compound & symmetry & theory & remark & mean electron mass [electron masses] \\
\hline
BaClSe & Immm & M11-L & - & 0.46 \\
ordered Ga$_{0.5}$Al$_{0.5}$Te & Pnma & PBEsol & - & 0.25 \\
ordered HgSn$_{0.5}$Ge$_{0.5}$P$_{2}$ & I$\bar{4}$ & r²SCAN+D3(BJ)-ATM & doubtful: the gap is so narrow that the bands may be inverted & 0.03 \\
BeS$_{2}$Se$_{3}$Zn$_{4}$ & R3m & PBEsol & - & 0.15 \\
ordered Ga$_{2}$S$_{2}$Te$_{0.5}$Se$_{0.5}$ & Imm2 & r2SCAN & - & 0.45 \\
ordered K$_{0.5}$Na$_{0.5}$ZnP & P$\bar{3}$m1 & HSE06 & - & 0.19 \\
BiGeSbSe4 & R3m & HSE06 & - & 0.49 \\
Ga3BP4 & P-4m2 & LDA & - & 0.31 \\
ordered MgInI$_{1.5}$Br$_{0.5}$Cl & Fmmm & BEEF-vdW & - & 0.29 \\
Na4SrAs2 & R-3m & LDA & - & 0.07 \\
CdO$_{6}$SeSn & P312 & LAK & - & 0.27 \\
S$_{4}$Sc$_{2}$Sn & C2/m & r2SCAN & - & 0.43 \\
AlH$_{6}$KLiNa & F$\bar{4}$3m & PBEsol & - & 0.51 \\
AgAuS$_{4}$ & P2/c & HSE06 & - & 0.31 \\
ordered Mg$_{0.8}$Zn$_{0.2}$S & R3m & LDA & - & 0.21 \\
BrPSr$_{2}$ & I4$_{1}$/amd & PBEsol & - & 0.36 \\
Mg$_{2}$Nb$_{2}$O$_{7}$ & C2/m & PBEsol & - & 1.88 \\
Cd$_{3}$S$_{4}$Sb$_{2}$Te$_{2}$ & R$\bar{3}$m & BEEF-vdW & - & 0.33 \\
Cl$_{5}$Fr$_{2}$Na$_{3}$ & C2/m & HLE17 & - & 0.45 \\
CuMo$_{2}$O$_{8}$Y & P$\bar{1}$ & SOGGA & - & 1.27 \\
Cs$_{2}$NaSe$_{3}$TaTe & Cm & r2SCAN & - & 0.89 \\
B$_{2}$CS & I$\bar{4}$2d & mTASK & - & 0.32 \\
BePSb$_{3}$Si$_{2}$Zn & P1 & HSE06 & - & 0.40 \\
CdHgMgSe$_{3}$ & Cm & HLE16 & - & 0.20 \\